{"formula": "Fe3MoLi4P4", "sg": "#38", "case": "ε_biax = -3% in the (100) plane", "xc": "DFT-LDA", "density of states within about 0.4 eV of the Fermi energy [states/eV per atom]": 0.607, "spin polarisation of the electronic states near the Fermi level [%]": -22.18, "maximum local spin moment [Bohr magnetons]": 0.875}
{"formula": "PtCoW2P2", "sg": "#31", "case": "ε_biax = -1.5% in the (001) plane", "xc": "revPBE", "density of states within about 0.4 eV of the Fermi energy [states/eV per atom]": 0.627}
{"formula": "Nb2TaN3", "sg": "#12", "xc": "r2SCAN meta-GGA", "density of states within about 0.4 eV of the Fermi energy [states/eV per atom]": 0.363}
{"formula": "gamma-Fe2SiO4", "sg": "#227", "xc": "DFT (PBEsol)", "density of states within about 0.4 eV of the Fermi energy [states/eV per atom]": 0.406, "spin polarisation of the electronic states near the Fermi level [%]": -99.52, "maximum local spin moment [Bohr magnetons]": 3.564, "observed": "Fe2SiO4 (fayalite, Pnma): ordered moment 3.83 μB (for Fe, 35 K, M2 site, neutron diffraction)"}
{"formula": "ordered W0.75Mo0.25Ge0.25Si1.75", "sg": "#8", "xc": "optB88-vdW", "density of states within about 0.4 eV of the Fermi energy [states/eV per atom]": 0.142}
{"formula": "FeTeS", "sg": "P21/c", "case": "+1% uniaxial strain along [010]", "xc": "DFT (PBE)", "remark": "doubtful", "density of states within about 0.4 eV of the Fermi energy [states/eV per atom]": 0.553}
{"formula": "NbZr2N3", "sg": "#15", "xc": "PW91", "density of states within about 0.4 eV of the Fermi energy [states/eV per atom]": 0.361}
{"formula": "Al2B4N3P3", "sg": "P3m1", "xc": "rev-vdW-DF2", "remark": "doubtful: the average over energy may be far from the value at the Fermi level itself, and can even change the other way", "density of states within about 0.4 eV of the Fermi energy [states/eV per atom]": 0.285}
{"formula": "ScTaAg2Ga2", "sg": "Pmc21", "xc": "DFT-LDA", "density of states within about 0.4 eV of the Fermi energy [states/eV per atom]": 0.424}
{"formula": "HgNiF3", "sg": "#221", "case": "AFM stacking of FM (111) layers", "xc": "DFT-LDA", "density of states within about 0.4 eV of the Fermi energy [states/eV per atom]": 0.396, "maximum local spin moment [Bohr magnetons]": 1.398, "E − E(FM start) [meV per Ni atom]": -281.7}
{"formula": "Zr10AlCd6Sn", "sg": "P-31m", "xc": "DFT (PBEsol)", "density of states within about 0.4 eV of the Fermi energy [states/eV per atom]": 1.105}
{"formula": "Zr2HfN3", "sg": "#164", "case": "[11-20] axis strained uniaxially by -1.2%", "xc": "WC", "density of states within about 0.4 eV of the Fermi energy [states/eV per atom]": 0.319}
{"formula": "RuTa3O8", "sg": "Cmmm", "case": "on the lattice of RuIr3O8", "xc": "DFT (PBE)", "density of states within about 0.4 eV of the Fermi energy [states/eV per atom]": 0.288}
{"formula": "TaAsI", "sg": "#187", "xc": "r2SCAN+D3(BJ)", "density of states within about 0.4 eV of the Fermi energy [states/eV per atom]": 0.672}
{"formula": "Pb3SrBa2O9", "sg": "#6", "xc": "DFT (PBEsol)", "density of states within about 0.4 eV of the Fermi energy [states/eV per atom]": 0.416}
{"formula": "CoNi4Si10", "sg": "I4/m", "case": "+2% biaxial strain in the (001) plane, other dimensions held", "xc": "LAK", "density of states within about 0.4 eV of the Fermi energy [states/eV per atom]": 0.202}
{"formula": "ordered Mg0.5Zn0.5", "sg": "#194", "case": "ε_biax = -1% in the (0001) plane", "xc": "DFT (PBEsol)", "density of states within about 0.4 eV of the Fermi energy [states/eV per atom]": 0.320, "avg. in-plane stress (+ = tension) [GPa]": -1.090}
{"formula": "W3MoSe2Te6", "sg": "Pm", "case": "-3% biaxial strain in the (001) plane", "xc": "rev-vdW-DF2", "density of states within about 0.4 eV of the Fermi energy [states/eV per atom]": 0.293, "strain energy [meV/atom]": 25.73, "avg. in-plane stress (+ = tension) [GPa]": -5.841}
{"formula": "Fe2W", "sg": "#194", "xc": "DFT (PBEsol)", "remark": "doubtful", "density of states within about 0.4 eV of the Fermi energy [states/eV per atom]": 1.178, "spin polarisation of the electronic states near the Fermi level [%]": 6.10, "maximum local spin moment [Bohr magnetons]": 0.992}
{"formula": "ordered PdTe0.5Se1.5", "sg": "#4", "xc": "MS2", "density of states within about 0.4 eV of the Fermi energy [states/eV per atom]": 0.563}
{"formula": "TaScSbP", "sg": "#187", "case": "35% unlike-species pairs, P-6m2 ordering", "xc": "DFT (PBEsol)", "density of states within about 0.4 eV of the Fermi energy [states/eV per atom]": 0.395, "energy measured from that of the P-6m2 ordering with an unlike-pair fraction of 30% [meV/atom]": -16.03}
{"formula": "Ti2LiO4 spinel", "case": "ε_biax = +3% in the (001) plane", "xc": "GFN1-xTB (tight binding)", "density of states within about 0.4 eV of the Fermi energy [states/eV per atom]": 0.516, "strain energy [meV/atom]": 6.215, "avg. in-plane stress (+ = tension) [GPa]": 3.679}
{"formula": "Sn2InAg9", "sg": "#3", "xc": "SCAN", "density of states within about 0.4 eV of the Fermi energy [states/eV per atom]": 0.273}
{"formula": "MoVS4", "sg": "P-3m1", "xc": "r2SCAN+rVV10", "density of states within about 0.4 eV of the Fermi energy [states/eV per atom]": 0.146, "spin polarisation of the electronic states near the Fermi level [%]": -34.47, "maximum local spin moment [Bohr magnetons]": 0.966}